Calculated properties

At the RPBE//rev-vdW-DF2 level, the reaction Hdmpd* → dmpd* + H* on Ru(0001) (Hdmpd: 2,4-dimethyl-1,3-pentadiene, dmpd: 2,4-dimethylpentadienyl) shows a reaction barrier measured from the adsorbed reactant of 0.53 eV and a transition-state energy relative to the gas-phase reactant of 0.15 eV.

At the r²SCAN on HSE06 geometries level, Al replacing Ti in rutile titanium(IV) oxide (charge 0, spin 1/2, about C1 symmetry, nucleus: Ti with 6 O at 1.84 to 2.17 Å, 2.17 Å from the atom with the most spin) (remark: in a test radical the isotropic part was over 25% off the all-electron value) shows an isotropic HFCC of titanium-47 of 3.59 MHz and a ⁴⁷Ti anisotropic hyperfine coupling b (A∥ = a + 2b) of -0.21 MHz.

According to CCSD(T)//PBE0-D3(BJ), the gas-phase reaction Cu(nacnac)(PMe3) → Cu(nacnac) + PMe3 (nacnac: N,N'-dimethyl-2,4-pentanediiminato) has a reaction enthalpy for bond cleavage at 298 K of 136.4 kJ/mol.

At the transition-state theory on r²SCAN+rVV10 level, tricarbonyl(2,3-dimethylbutadiene)ruthenium adsorbed on a full inhibitor layer of bis(dimethylamino)dimethylsilane (bound by SiMe2(NMe2)2 + H* → SiC4H12N* + C2H7N; 2.1 per nm²) on non-crystalline SiO2 with 4.1 surface OH groups per square nanometer (1.45 nm² cell) (remark: not checked against measurements; one patch of a glass that a learned potential made; the slab has a lower form; with estimated vibrations) shows an Arrhenius Ea for molecular desorption at 250 °C of 0.62 eV, a log₁₀ of the Arrhenius prefactor for desorption of the intact molecule, in s⁻¹, at 250 °C of 18.4, a lg(k_des/s⁻¹), molecular desorption, T = 150 °C of 11.0 and a lg(k_des/s⁻¹), molecular desorption, T = 250 °C of 12.4.

According to r²SCAN ΔSCF on r²SCAN+rVV10 geometries, an O atom (bonded to C, and to Si and Ti of the surface) of intact adsorbed HCOOH on bare TiSi2 (001) substrate (C54 phase) (coverage 0.64 per nm²) (remark: not checked against measurements; the thin slab distorts; the surface is metastable, as it has a lower form) has an O 1s core-electron binding energy shift (ΔCEBE) relative to O bound to C in an isolated HCOOH molecule once the adsorbate-free substrate's work function is added of -2.96 eV, an O 1s XPS shift due to initial-state effects, relative to C-bound O in HCOOH vapor, after adding the work function of the surface without adsorbate of 0.88 eV and a screening term in ΔEB(O 1s) relative to C-bound O in HCOOH(g), with the adsorbate-free work function φ added to the Fermi-referenced EB of -3.84 eV.

According to r²SCAN+rVV10, an Ta(110) substrate with a pseudomorphic Pd coating (3 monolayers) has a work function of 5.00 eV, a d_min between first-ML atoms and substrate Ta of 2.66 Å, a Bader atomic charge averaged over the first layer of -0.45 e, an abs(μ_spin) per atom (Hirshfeld, top layer) of 0.31 μB and a top-layer d-band center, εd − EF of -1.60 eV.

According to RPBE ΔSCF on r²SCAN+rVV10 geometries, a C atom (in C3H5O; bonded to 3 H and C) of reacted EtCOOH (split into C3H5O (on Ir and O) and OH (on Ir)) on Ir(111), with a quarter layer of O in fcc hollows (2×2) (coverage 0.98 per nm²) (remark: its lab check passed, but had no case like this; other products may be lower; the hole is probably overscreened in this small cell) has a C 1s core-level binding energy relative to EF (calibrated against one experimental peak) of 284.62 eV.

At the PBE0-D3(BJ)//ωB97X-D3(BJ) level, the gas-phase reaction WF6 + HOSiH2OSiH2OH → W(OSiH2OSiH2OH)F5 + HF (second reactant: a molecular model of a pair of neighbouring silanols; surface modeled: silica) (remark: not checked against measurements) shows a H(products) − H(reactants) at 298 K of -25.3 kJ/mol.

According to DD-PBE0 on HSE06 geometries, a Co substitutional in c-elemental silicon (charge -2, spin 3/2, about Td symmetry, nucleus: Si with 4 Si at 2.35 to 2.36 Å, 3.84 Å from the atom with the most spin, mean of 12 alike) (remark: sensitive to the k-mesh) has a net unpaired spin inside the atomic Voronoi polyhedron of 0.025 electrons.

At the transition-state theory on rev-vdW-DF2//r²SCAN+rVV10 level, the reaction [C4H9S]* + MoOF4 → F* + [C4H9S]MoOF3* at a full inhibitor layer of butanethiol (bound by BuSH → C4H9S* + ½ H2; 5.6 per nm²), less one molecule per cell, on TiN (100), bare (1.78 nm² cell, gas at 10 Pa) (remark: not checked against measurements; from a constrained structure, not a true saddle; in the adsorbed product the ligand only bridges to the surface; the adsorbed precursor is ionized, so this holds only at about one per cell; the product can fall back, so it assumes a further step that takes 1 s; the rate leaves out the wait in a deeper state, so may be far too fast; the reference layer relaxed to a lower form; the top may be a constrained point on the way into the layer; with estimated vibrations) shows a common logarithm of the net per-site reaction rate in s⁻¹ at 250 °C, competition from other reactions ignored of -2.5, a common logarithm of the net per-site reaction rate in s⁻¹ at 400 °C, competition from other reactions ignored of -5.1 and a common logarithm of the net per-site reaction rate in s⁻¹ at 550 °C, competition from other reactions ignored of -6.7.

According to LAK, CdPd3O4 (space group Pm-3n) (r2SCAN structure) (remark: it has a gap, or nearly one, in some functional, so may be no metal) has a ⟨vF⟩ of 1.93 ×10⁵ m/s.

According to rev-vdW-DF2, the decomposition of chemisorbed or physisorbed Al(CH3)3Cl to surface-bound Al(CH3)3 and Cl on Al/Ir-terminated IrAl(110) (remark: this method missed its lab check; further bonds break past the saddle) has a reaction barrier measured from the adsorbed reactant of 0.16 eV.

At the PBEsol + non-self-consistent spin-orbit coupling on rescaled r²SCAN geometries level, an isolated 0.44 nm thick (100) slab of ruthenium monosilicide (space group Pm-3m) (3 atomic layers, both faces Si-terminated, 300 K, current along [010]) (remark: not checked against measurements) shows a width-normalized ballistic conductance at ΔEF = -0.2 eV of 4.69 G₀/nm, a width-normalized ballistic conductance at ΔEF = -0.1 eV of 4.84 G₀/nm, a width-normalized ballistic conductance at ΔEF = +0.1 eV of 5.38 G₀/nm and a width-normalized ballistic conductance at ΔEF = +0.2 eV of 5.81 G₀/nm.

At the scalar-relativistic PBE0 level, an isolated pair of neutral Ti and V atoms (lowest electronic state found, spin-unrestricted) (remark: unlike r2SCAN's) shows a net number of unpaired spins at a separation of 1.3 Å of 3 and a net number of unpaired spins at a separation of 1.4 Å of 3.

At the LAK on r²SCAN geometries level, an O atom (bonded to 1 In, 2 Ga and 1 Zn; 3.44 Å from the defect) at interstitial H (charge -1; as a hydroxyl; nearest metals In at 2.5 Å, Ga at 2.6 Å, In at 2.8 Å, In at 2.8 Å and Zn at 2.9 Å) in InGaZnO4 in a low-density amorphous state at 5.53 g/cm³ (remark: such values missed their lab check; a learned potential made the glass; it may ionize in a larger cell; metals trap two of the electrons, and in HSE06 such forms are almost never as stable as charge +1) shows a ¹⁷O QCC (C_Q) of 3.45 MHz.

At the r²SCAN-D4//ωB97X-D3(BJ) level, the gas-phase ion-pair formation e⁻ + CH2=CMeCOOMe → CH3C(CH2)CO2⁻ + CH3⁺ + e⁻ (parent molecule: methyl methacrylate) (remark: not checked against measurements) shows a 0 K thermochemical limit for the reaction of 10.30 eV.